HSE06 predicts that CdPb<sub>4</sub>S<sub>3</sub>Se<sub>2</sub> (#107) (+1.5% biaxial strain in the (110) plane) has an ε<sub>⊥</sub> (normal to the (110) plane) of -0.285 %.
r²SCAN gives Nb<sub>4</sub>Ta<sub>3</sub> (#139) (+0.75% biaxial strain in the (110) plane) an ε<sub>⊥</sub> (normal to the (110) plane) of -1.055 %.
r²SCAN gives ZrCu<sub>4</sub>S<sub>4</sub> (#121) (+1.6% biaxial strain in the (110) plane) an ε<sub>⊥</sub> (normal to the (110) plane) of -1.189 %.
r²SCAN predicts that SnCdK<sub>2</sub>S<sub>4</sub> (#121) (+1% biaxial strain in the (110) plane) has an ε<sub>⊥</sub> (normal to the (110) plane) of -0.667 %.
PBEsol predicts that HgRb<sub>2</sub>O<sub>2</sub> (#139) (-2% biaxial strain in the (110) plane) has an ε<sub>⊥</sub> (normal to the (110) plane) of 1.324 %.
r²SCAN predicts that In<sub>6</sub>Ir (#123) (-1.5% biaxial strain in the (110) plane) has an ε<sub>⊥</sub> (normal to the (110) plane) of 2.171 %.
HSE06 predicts that CsKNa2Te2 (P4mm) (-1.2% biaxial strain in the (110) plane) has an ε<sub>⊥</sub> (normal to the (110) plane) of 0.891 %.
r²SCAN gives stannite-type CdCu<sub>2</sub>SiTe<sub>4</sub> (+3% biaxial strain in the (110) plane) an ε<sub>⊥</sub> (normal to the (110) plane) of -2.063 %.